DFT results

We ran DFT-PBEsol on the (1 1 0) chalcopyrite CuAlS2 surface (slab thickness = 3.7 Å) and found that its electron affinity is 3.35 eV.

When trigonal InGaAlAs3 in No. 156 is calculated with PET-OMat-S (machine-learned potential), the elastic stiffness c44 is 28.75 GPa, the isotropic Poisson ratio (VRH) is 0.261, the Vickers hardness H_V from an empirical formula is 4.878 GPa, the longitudinal sound velocity v_l (polycrystalline) is 4.601 km/s, the polycrystalline shear wave velocity is 2.617 km/s and the Θ_D (elastic) is 293.9 K.

When GaAl4AsP4 in I-4 is calculated with GFN1-xTB (tight binding), the K_0 is 69 GPa.

When Fe substituting for Co in Co2NiSi6 in P-3m1 (12.5% Fe) is calculated with WC, the density of states N(E) averaged over approximately E_F ± 0.4 eV is 0.275 states/eV per atom.

When the (1 1 0) tetragonal W4Mo3 surface in No. 139 (slab thickness = 8.9 Å) is calculated with PET-OMAD-S (machine-learned potential), the surface energy σ is 3.28 J/m².

We ran DFT (LDA) on neutral V_Sn (site 3 of 3) in orthorhombic Sn3GeO8 in No. 47 (periodic cell with 24 atoms) and found that its cell spin magnetic moment is 3.955 μB and its maximum local spin moment is 0.315 μB.

When neutral V_Sr in trigonal SrGa2H2 in No. 164 (supercell size: 40 atoms, reference: pure elements) is calculated with DFT-r2SCAN (remark: doubtful), the formation energy E_f is 3.62 eV.

We ran DFT-PBE on Heusler ZrCu2Al (remark: doubtful: it includes the strain energy of another functional's geometry) and found that its enthalpy of formation is -0.35 eV per atom.

We ran DFT-PBEsol on orthorhombic Na3AlGeSe in No. 46 and found that its lattice parameter a is 6.122 Å, its lattice parameter b is 13.76 Å, its unit cell dimension c is 7.051 Å, its calculated density is 2.768 g/cc, its mean nearest-neighbor separation is 2.746 Å and its minimum nearest-neighbour distance is 2.502 Å.

When the (0 0 1) B31 MnP surface (slab thickness = 5.8 Å) is calculated with DFT-PBE, the work function Φ is 5.02 eV.

When the (0 0 1) monoclinic Co2GeSi surface in No. 4 (slab thickness = 17.9 Å) is calculated with DFT-PBE, the work function Φ is 4.51 eV.

When a sheet of CdP2SnS6 in R-3 (1 layer) is calculated with DFT-r2SCAN (remark: doubtful: it includes the strain energy of another functional's geometry), the enthalpy of formation is -0.44 eV per atom.